Within LAK on r2SCAN geometries, an O atom (neighbours Zn at 1.90 Å (which has 4 O), Zn at 1.95 Å (3 O), Zn at 2.00 Å (4 O), Zn at 2.09 Å (5 O); 3.51 Å from the defect) at an O vacancy (charge +1; the missing O was bonded to 2 Ga and 1 Zn; nearest metals Ga at 2.3 Å, Zn at 2.7 Å, Ga at 3.2 Å, Ga at 3.3 Å and Zn at 3.5 Å) in amorphous InGaZnO4 (remark: a learned potential made the glass; this form is never the stable one in HSE06) is found to have an integrated s spin density within the atom's PAW sphere of 0.005 electrons and an on-site p spin magnetisation within the PAW radius of 0.065 electrons.